Computed values

When neutral O at an interstitial site in Hf7TiC8 (space group P4/mmm) (32-atom cell) is calculated with DFT-HSE06 (remark: doubtful: the average over energy may be far from the value at the Fermi level itself, and can even change the other way), the DOS near EF (about ±0.4 eV) is 0.081 states/eV per atom.
When a neutral Hf vacancy (site 2 of 2) in Hf2NbCr2C5 (space group R3m) (40-atom cell) is calculated with MGGAC, the DOS near EF (about ±0.4 eV) is 0.321 states/eV per atom, the spin polarization ratio near the Fermi energy is 33.60 %, the M_tot per cell is 15.92 Bohr magnetons and the maximum local spin moment is 2.400 Bohr magnetons.
When a neutral In interstitial in La6In2C (space group Fm-3m) (36-atom cell) is calculated with DFT-PBEsol, the DOS near EF (about ±0.4 eV) is 0.983 states/eV per atom.
When neutral O at an interstitial site in La2YRh4Sb3 (space group P-4m2) (30-atom cell) is calculated with DFT-r2SCAN, the DOS near EF (about ±0.4 eV) is 0.612 states/eV per atom.